Computed values

Formula	Symmetry	Functional	Remark	net magnetic moment μ [Bohr magnetons per atom]	measured
CeSi<sub>2</sub>Tc	Cmcm	PBE	-	0.00	-
Pa2TcCu	Fm-3m	r2SCAN	-	0.00	-
WReB	Fmmm	r2SCAN	-	0.00	-
sodium borohydride	Cc	PBE	-	0.00	-
Heusler AlAu<sub>2</sub>Mn	-	r2SCAN	-	1.03	saturation moment per atom 0.775 μB
HHo<sub>3</sub>Mg<sub>3</sub>Pd<sub>3</sub>	Amm2	r2SCAN	4f moments left out	0.00	-
aluminum telluride	Cc	r2SCAN	-	0.00	-
As<sub>2</sub>NaPtRb	Cmcm	r2SCAN	-	0.00	-
BLuO<sub>5</sub>Sr<sub>2</sub>	Pm	HSE06	-	0.00	-
SSe<sub>2</sub>Ta<sub>2</sub>Te	P3m1	rev-vdW-DF2	-	0.00	-
Cl<sub>2</sub>CrK	I4/mcm	r2SCAN+U	-	0.00	-
Mn<sub>3</sub>O<sub>2</sub>Sb<sub>2</sub>Sr<sub>2</sub>	I4/mmm	r2SCAN	-	0.00	-